Calculated properties

| Formula | Space group | Case | Functional | Remark | Result |
|---|---|---|---|---|---|
| AgNiPS4 | Pnma | - | r²SCAN+rVV10 | - | volume per atom 19.3 A^3/atom |
| Zr₃Co₂Pd₂Sn₃ | I4̄m2 | - | r2SCAN meta-GGA | the magnetic order is undecided | net spin moment 0.24 μB/atom |
| YVNi | P4̄m2 | - | r2SCAN meta-GGA | - | ρ_calc 6.34 g/cc; formation energy ΔEcp relative to the most competing phases 204 meV/atom; cohesive energy of the solid 4.53 eV per atom; electronic DOS g(EF) 0.98 per eV per atom |
| CuSi₂ | Cmcm | - | r2SCAN meta-GGA | - | ρ_calc 3.92 g/cc; formation energy ΔEcp relative to the most competing phases 206 meV/atom; cohesive energy of the solid 4.24 eV per atom; electronic DOS g(EF) 0.22 per eV per atom |
| Fe2ZrS7 | Pmn21 | - | r²SCAN+rVV10 | - | net spin moment 0.00 μB/atom |
| InCrO₄ | Cmcm | - | r²SCAN+U | - | bulk elastic modulus 82 GPa |
| Th₂COTe | I4̄m2 | (001) surface | r²SCAN+rVV10 | - | ionization potential 5.27 eV |
| PtWCl6 | C2/m | - | r2SCAN meta-GGA | - | net spin moment 0.00 μB/atom |
| Co₂MnO₅(OH) | Pmn2₁ | - | r²SCAN+rVV10 | - | G-modulus 146 GPa; elastic modulus 362 GPa |
| Ca₃Fe₃As₅P | P1̄ | - | r2SCAN meta-GGA | - | bulk elastic modulus 62 GPa |
| Al₂C | P2₁/c | - | r2SCAN meta-GGA | - | ρ_calc 2.85 g/cc; formation energy ΔEcp relative to the most competing phases 47 meV/atom; cohesive energy of the solid 5.06 eV per atom; electronic DOS g(EF) 0.09 per eV per atom |
| La3Mg4Sb5O21 | P1 | - | r²SCAN+U | - | bulk elastic modulus 154 GPa |
| Co9Si | R-3m | - | r2SCAN meta-GGA | - | G-modulus 99 GPa; elastic modulus 256 GPa |
| K4BN2Cl | C2/m | - | r2SCAN meta-GGA | - | ρ_calc 2.29 g/cc; formation energy ΔEcp relative to the most competing phases 100 meV/atom; cohesive energy of the solid 3.44 eV per atom |
| MnBe₂Sb | P3m1 | - | r²SCAN+rVV10 | - | E_form -0.16 eV per atom |
| Nb2Ni3P4 | C2/m | - | r²SCAN+rVV10 | - | volume per atom 13.9 A^3/atom |
| BaMn₂N₂ | I4/mmm | - | HSE06 hybrid DFT | - | calculated energy gap 1.48 eV |
| WGa | R3̄m | - | the learned potential PET-MAD, at its own relaxed structure and not DFT's | - | MLIP-relaxed volume 15.72 A^3/atom; E_f (MLIP energies, MLIP-relaxed geometries) 0.360 eV per atom; ML-potential decomposition energy (negative if stable, all structures relaxed with the same potential) 390 meV/atom |
| YRhSe₃ | P1̄ | spin polarization neglected | r²SCAN+rVV10 | - | ρ_calc 5.89 g/cc; cohesive energy of the solid 4.94 eV per atom; electronic DOS g(EF) 0.113 per eV per atom |
| BaTi₃Ga₅ | Pmm2 | - | r2SCAN meta-GGA | - | ρ_calc 5.79 g/cc; formation energy ΔEcp relative to the most competing phases 63 meV/atom; cohesive energy of the solid 3.85 eV per atom; electronic DOS g(EF) 0.54 per eV per atom |
| Ba₃IrO₅ | C2/c | - | r2SCAN meta-GGA | - | calculated Eg^dir 0.37 eV |
| NbRuIn2Sn3 | Fmm2 | - | r2SCAN meta-GGA | - | net spin moment 0.00 μB/atom |
| CrC₃O₆ | R3̄c | - | r²SCAN+U+rVV10 | - | maximum local magnetic moment 2.43 μB; magnetization 0.00 T; magnetic energy difference ΔE = E_other − EFM (lowest-energy other order) -9 meV per magnetic atom |
| MgZrSe₃ | Fddd | - | r²SCAN+rVV10 | - | volume per atom 23.8 A^3/atom |